Computed values

bare, unpassivated (001) surface of the C54 polymorph of TiSi2, C atom (bonded to H, 2 C and Hf; one of 2 alike) of intact adsorbed HfCp(NMe2)3, areal coverage of 0.64 per square nanometer by r2SCAN ΔSCF on r2SCAN+rVV10 geometries (remark: its lab check passed, but had no case like this; the thin slab distorts; the surface is metastable, as it has a lower form; partly dissociated, with a bond stretched by over 18%) -> core-level C 1s binding energy (from the Fermi level, calibrated to one measured line) 284.35 eV
amorphous HfO2 with 6.7×10¹⁴ OH/cm², reaction Hf(NMe2)4 → HfC8H24N4(H)* (in which the surface's O-H bond parts, with what it took from the surface in brackets; Hf(NMe2)4 = tetrakis(dimethylamido)hafnium) at a full inhibitor layer of 1,2,4-triazole (bound by triazole + OH* → C2H2N3* + H2O; 4.2 per nm²), less one molecule per cell,, supercell area of 1.19 nm² by HSE06-D3(BJ)//r2SCAN+rVV10 (remark: not checked against measurements; one patch of a glass that a learned potential made; other bonds change too) -> reaction energy (from the separated reactants to the adsorbed products) -2.10 eV
substitutional Pt at the Si site 3.3 Å below the Ni/Si-terminated NiSi(010) surface, unit cell with b < a < c by RPBE on rescaled rev-vdW-DF2 geometries (remark: the same calculation in rev-vdW-DF2 missed its lab check on pure metals) -> substitution energy (Pt taken from solid Pt, Si returned to solid Si) 0.80 eV, segregation energy (from the like site 5.0 Å deep, negative if this site is favored) -0.58 eV
rutile TiO2 with 1 Hf for Ti in 8 formula units, (101) film clamped to the lattice of IrO2, space group P-1 by r2SCAN+rVV10 (remark: not checked against measurements; for one orientation of the dopants) -> mean bond length of Ti 1.947 Å, shortest bond of Ti 1.894 Å, effective coordination number of Ti 5.9, largest displacement of Ti from its ideal site 0.10 Å, mean bond length of Hf 2.047 Å, shortest bond of Hf 2.027 Å
MgO (space group Fm-3m), Pd on Mg's site, in its lowest form at each charge by r²SCAN (remark: not checked against measurements) -> transition level above valence band (0/-1) 3.67 eV, pressure coefficient of the transition level's height above the valence band (0/-1) 29 meV/GPa, pressure coefficient of the transition level's depth below the conduction band (0/-1) 32 meV/GPa
methyl-terminated amorphous SiO2 with residual OH (2.8 Si-CH3 and 1.4 OH per nm²), a model of SiOCH, reaction O-H* + SiH2(NEt2)2 → O-SiH2(NEt2)* + HNEt2 (SiH2(NEt2)2 = bis(diethylamino)silane), A = 1.45 nm², P = 10 Pa by transition-state theory on r2SCAN+rVV10 (remark: this method missed its lab check on sticking probabilities; a higher saddle may lie on the way; one patch of a glass that a learned potential made; the slab may have a lower form) -> log10 of the net rate per site in s⁻¹, ignoring competing reactions (150 °C) 2.2, log10 of the net rate per site in s⁻¹, ignoring competing reactions (250 °C) 1.1, log10 of the net rate per site in s⁻¹, ignoring competing reactions (350 °C) 0.4, log10 of the net rate per site in s⁻¹, ignoring competing reactions (450 °C) -0.2
polar orthorhombic (Pca21) HfO2 with Be on 3.12% of the cation sites and compensating vacancies on 1.56% of the O sites, (001) film, equibiaxial strain -2%, one SQS realization, cell contents Hf31BeO63 by LDA (remark: not checked against measurements) -> lattice constant a 5.078 Å, lattice constant b 4.892 Å, lattice constant c 5.060 Å
SnO2 (P42/mnm) with Hf on 3.12% of the Sn sites (8.6×10²⁰ cm⁻³), periodic array of neutral dopants, at the undoped r2SCAN lattice, no spin-orbit coupling by HSE06 on r2SCAN geometries (remark: not checked against measurements) -> dopant scattering potential for electrons (rms matrix element times cell volume, between states 0.66 Å⁻¹ apart and 1.28 eV from the band edge) 66 eV Å³
formation of Cu(acac)* and CH3C(O)CHC(CH2)O* from the adsorbed acetylacetonato complex Cu(CH3C(O)CHC(CH2)O)(acac) on Cu(111), acac: acetylacetonate by harmonic transition-state theory on rev-vdW-DF2 (remark: this method missed its lab check on barriers) -> log10 of the forward rate constant in s⁻¹ (200 °C) 7.1, log10 of the forward rate constant in s⁻¹ (300 °C) 8.0, log10 of the forward rate constant in s⁻¹ (400 °C) 8.6, log10 of the backward rate constant in s⁻¹ (300 °C, per site at unit coverages) 10.4
amorphous In-Ga-Zn oxide (In:Ga:Zn = 1:1:4), O atom (of a hydroxyl; neighbours Zn at 2.07 Å (which has 4 O), In at 2.22 Å (5 O); H at 0.998 Å; 1.0 Å from the defect) at interstitial H (charge +1; as a hydroxyl; nearest metals Zn at 2.5 Å, In at 2.6 Å, Ga at 2.7 Å, In at 2.8 Å and Zn at 2.9 Å) by LAK ΔSCF on r2SCAN geometries (remark: a learned potential made the glass; without the cell's charged background, about 0.2 eV higher per unit of positive charge) -> core-level O 1s binding-energy shift (relative to its element's mean in the defect-free film) 0.39 eV
V_O + 2 F near the a-HfO2/a-In2O3 interface, 2.4 angstroms inside the In2O3 (amorphous) from interface 1 by HSE06 (remark: one site in one model; shallow levels aren't counted) -> stable charge across the gap of amorphous In2O3 0.00 e
proton bound to oxygen at the 180-degree domain wall on (010) in polar orthorhombic (Pca21) Hf0.5Zr0.5O2, cations ordered in alternating (001) layers, wall conserving the tetragonal pattern and polar-layer registry, q = +1 defect on a 3-coordinate O site, (0.25, 0.75, 0.25) in the paraelectric parent cell, one per 53 Å² of wall, switching path with O inside its cation tetrahedron throughout by r2SCAN+rVV10 (remark: not checked against measurements) -> barrier for the same area of wall without the defect 0.141 eV